{"compound": "ErPd2Pb", "space_group": "Fm-3m", "method": "r2SCAN", "E_form [eV per atom]": -0.76}
{"compound": "BaHfSiO5", "space_group": "C2/c, No. 15", "method": "PBE", "E_form [eV per atom]": -3.13}
{"compound": "Ca(O2)2", "space_group": "P4/mmm, No. 123", "method": "r2SCAN", "E_form [eV per atom]": -1.20}
{"compound": "AuPS4", "space_group": "C2/c, No. 15", "method": "r2SCAN+rVV10", "E_form [eV per atom]": -0.18}
{"compound": "Li2BaCr2O8", "space_group": "R-3, No. 148", "method": "r2SCAN", "E_form [eV per atom]": -2.33}
{"compound": "NaCO3", "space_group": "P2_1/c, No. 14", "method": "r2SCAN", "E_form [eV per atom]": -1.45}
{"compound": "Fe3Co3Si2", "space_group": "P-4m2, No. 115", "method": "r2SCAN+rVV10", "E_form [eV per atom]": -0.40}
{"compound": "Ni5Al6Si4", "space_group": "I4/mmm, No. 139", "method": "r2SCAN", "E_form [eV per atom]": -0.47}
{"compound": "LiCuNbBr7", "space_group": "C2, No. 5", "method": "r2SCAN+rVV10", "E_form [eV per atom]": -1.01}
{"compound": "Zr3O", "space_group": "Pmma, No. 51", "method": "r2SCAN", "E_form [eV per atom]": -1.52}
{"compound": "RbNaCr2O4", "space_group": "R-3m, No. 166", "method": "r2SCAN+U", "E_form [eV per atom]": -2.13}
{"compound": "ThNTe2", "space_group": "Cmcm, No. 63", "method": "optB86b-vdW", "E_form [eV per atom]": -1.12}
{"compound": "Mg2ZnN2", "space_group": "I4/mmm, No. 139", "method": "r2SCAN", "E_form [eV per atom]": -0.61}
{"compound": "Al3(BO3)2F3", "space_group": "R32, No. 155", "method": "r2SCAN", "E_form [eV per atom]": -3.13}
{"compound": "NaMnSb", "space_group": "Pnma, No. 62", "method": "r2SCAN+rVV10", "E_form [eV per atom]": -0.45}
{"compound": "LuFe2HfO6", "space_group": "P1, No. 1", "method": "r2SCAN+U", "E_form [eV per atom]": -2.79}